[rev-vdW-DF2//r2SCAN+rVV10] bare (111) facet of bixbyite-structured Y₂O₃, reaction YCl3* + CH3CN(g) → YCl3(CH3CN)* at a top Y atom (originally bonded to 5 O), 1.94 nm² surface cell (remark: not checked against measurements; a state may be metastable): ΔE_rxn for the ligand-uptake step = -0.08 eV
[r2SCAN on HSE06 geometries] monoclinic ZrO₂ (space group P2₁/c), Nb replacing Zr complexed with interstitial O, charge -2, spin 1/2, about C1 symmetry, nucleus: O with 2 Zr at 2.03 to 2.13 Å and 1 Nb at 2.06 Å, 2.06 Å from the atom with the most spin (remark: in a test radical the isotropic part was over 25% off the all-electron value): ¹⁷O hyperfine coupling (Axx + Ayy + Azz)/3 = 0.00 MHz, anisotropic part b of the ¹⁷O hyperfine interaction (A∥ = a_iso + 2b) = -3.67 MHz
[RPBE on r2SCAN geometries] TiAl₃ (space group I4/mmm), Nb replacing Ti (remark: not checked against measurements): heat of solution of niobium (references: bulk Nb and bulk Ti) = -0.13 eV
[r2SCAN with HSE06 band edges] rhombohedral BaTiO₃, Cd replacing Ti, μi = μi(pure element) for every species (remark: not checked against measurements): defect formation enthalpy with the Fermi energy at midgap = 7.43 eV, ground-state defect charge for EF − EV = Eg/2 = -2 e
[HSE06 on r2SCAN geometries] F-43m phase of BP with Sn-for-B substitution at 3.12% of the B positions (doping level 1.3×10²¹ cm⁻³), periodically repeated neutral dopants, lattice constants fixed at the undoped r2SCAN values, no SOC (remark: not checked against measurements): Fermi energy measured from the bottom of the conduction band for rigid filling of the undoped host bands with as many electrons = 0.310 eV, D(EF) for rigid bands of the pure host at matched electron density = 6.9e+21 per eV per cm³
[r2SCAN+rVV10] clean α-Al₂O₃(0001) surface, band of the Hf-Cl stretch of Cl bonded to Hf (mixed with the motion of the slab's own bonds; 2 modes per cell) at the reacting site after the step HfCl4 → HfCl3* + Cl*, cell area 1.4 nm² (remark: such values missed their lab check in r2SCAN+rVV10; other bonds also changed, which the equation doesn't show; the product may have lower forms; less sure, as it couples to atoms that were held): min. harmonic freq. in the band = 379 cm^-1, harmonic wave number of the uppermost mode in the band = 399 cm^-1, vibrational wavenumber (harmonic, probing field normal to the surface) = 383 cm^-1, harmonic IR band position for light polarized parallel to the surface = 388 cm^-1
[r2SCAN] RhAl (space group Pm3̄m), Cu replacing Rh (remark: not checked against measurements): heat of solution of copper (references: bulk Cu and bulk Rh) = 2.16 eV
[transition-state theory with Eckart tunneling on ωB97M-V//ωB97X-D3(BJ)] the gas-phase reaction Hf(N(CH3)2)3Cp + cyclo[NHSiH2NHSiH2] → Hf(NHSiH2NHSiH2(cyclo[CHCHCHCHCH]))(N(CH3)2)3, second reactant: a molecular model of a silazane ring of two Si; surface modeled: silicon nitride (remark: not checked against measurements; another of the model's groups binds in the highest saddle, which may lie too low; a structure keeps a stray imaginary mode; part of the path wasn't followed, so the barrier may be higher): log10 k at 100 °C (high-pressure limit, k in cm³ molecule⁻¹ s⁻¹) = -26.5, log10 k at 200 °C (high-pressure limit, k in cm³ molecule⁻¹ s⁻¹) = -24.4, log10 k at 300 °C (high-pressure limit, k in cm³ molecule⁻¹ s⁻¹) = -23.0, log10 k at 400 °C (high-pressure limit, k in cm³ molecule⁻¹ s⁻¹) = -22.0
[HSE06] zinc-blende InP (space group F-43m), P on In's site next to P on In's site, in its lowest form at each charge: relaxation volume in charge state +2 with the Fermi level at the valence band maximum = -27.6 Å^3, V_rel (q = +2, EF = CBM) = 0.8 Å^3, min. slope of formation energy vs. (001) biaxial tensile strain across orientational variants of the defect, q = +2, EF = VBM = -4 meV/%, largest (most positive) strain derivative of the formation energy among defect orientations, (001) biaxial tension, charge state +2, Fermi level at the valence band maximum = 168 meV/%, dE_f/dε for uniaxial stress ∥ [110] (ε > 0 in tension, q = +2, EF = E_VBM, min. over orientations) = -99 meV/%, max ∂E_form/∂ε for [110] uniaxial stress, tension positive, maximum taken over orientations, charge state q = +2, εF = VBM = 103 meV/%
[PBEsol at r2SCAN's lattice] rutile SnO2 (space group P42/mnm), Ga on Sn's site next to N on O's site, charge +4, C1 symmetry, local vibrational mode: the highest of 4 found about its light atoms (remark: its lab check passed, but had no case like this): ω_harm = 1239 cm^-1
[HSE06 ΔSCF on r2SCAN geometries] amorphous phase of In-Ga-Zn-O with 1:2:1 cation stoichiometry, hydroxyl's O at interstitial H (charge +1) (remark: a learned potential made the glass; without the cell's charged background, about 0.2 eV higher per unit of positive charge; some sites include a lasting rearrangement of the glass): mean O 1s core-level binding-energy shift over 32 sites (relative to the O mean in the defect-free film) = 1.51 eV, minimum ΔEB(O 1s) over 32 sites, referenced to the mean for O in the defect-free film = 0.75 eV, ΔBE(O 1s) relative to the O mean in the defect-free film (max of 32 sites) = 2.39 eV, mean shift in O 1s core-electron binding energy (ΔCEBE) across the 8 sites whose first coordination shell is 2 Ga, measured from the O average in the defect-free film = 1.82 eV, mean O 1s binding-energy shift of the 5 sites coordinated by 1 Ga and 1 Zn, referenced to the mean for O in the defect-free film = 1.46 eV, mean O 1s binding-energy shift of the 3 sites coordinated by 2 In and 1 Zn, referenced to the mean for O in the defect-free film = 1.35 eV
[PBEsol on HSE06 geometries] o-HfO₂ (space group Pca2₁), Ta replacing Hf complexed with H at an interstitial site, charge -3, spin 1/2, about C1 symmetry, nucleus: Ta with 1 H at 1.79 Å and 6 O at 2.11 to 2.35 Å, part of the defect and with the most spin (remark: transition-metal guests' couplings missed their lab check; the electron may be partly the host's own; the orbital term is left out, and may be large; the isotropic part lacks core polarization): anisotropic hf constant b(¹⁸¹Ta) (defined by A∥ = a + 2b) = 47.0 MHz